1. Bi1 Ge1 Sc1 Te4, freestanding sheet, ε$_{biax}$ = +0.75% in plane: HSEsol (remark: doubtful) EA 5.1 eV